Simulation summary

## VW3S8 [No. 25], uniaxially strained by +0.8% along [100]
PBE+D3(BJ) results
computed band gap: 0.00 eV

## Na6Se5O [No. 157], with the lattice vectors of Na6S5O
PBE+D3(BJ) results
computed band gap: 0.00 eV

## IrCu3 [Pmm2]
r²SCAN results
computed band gap: 0.00 eV

## Sn2Ag [No. 191], with the lattice vectors of AgBi2
PBEsol results
computed band gap: 0.00 eV

## AlGaMn6 [No. 65], +1.6% (001) biaxial strain
PBEsol results
computed band gap: 0.00 eV

## Si3GeSn2 [No. 119], P = 2 GPa
HSE06@PBE results
computed band gap: 0.81 eV

## HfNiF6 [No. 225]
B3LYP results
computed band gap: 6.10 eV

## In6P3As2Sb [P-4m2], at 8 GPa
HSE06 results
computed band gap: 1.20 eV

## GeSi2O6 [No. 5]
HSE03 results
computed band gap: 6.20 eV

## antifluorite Na2O, +2.4% biaxial strain in (110), no Poisson relaxation
HSE06@PBE results
computed band gap: 3.28 eV

## AlGaAsSb [No. 160], uniaxially strained by +1% along [0001]
HSE06@PBE results
computed band gap: 0.99 eV

## Zr2SSe3, nanosheet, with the lattice vectors of Mo2SSe3
PBE results
computed band gap: 0.00 eV

## AlGaIn2P4 [No. 156], 40% unlike-species pairs, P3m1 ordering
HSE06@PBE results
computed band gap: 1.53 eV
expt.: Al0.25Ga0.25In0.5P (alloy, F-43m): band gap = 2.25 eV (disordered alloy, at direct-indirect crossover composition)

## WSe2, nanosheet, with the lattice vectors of WS2
PBEsol results
computed band gap: 1.45 eV

## Si3CO8 [No. 5], +1.5% (001) biaxial strain
PBE0@PBE results
computed band gap: 8.56 eV

## Sb3Se2S [P-3m1], on the lattice of Bi3Se2S
LDA results
computed band gap: 0.00 eV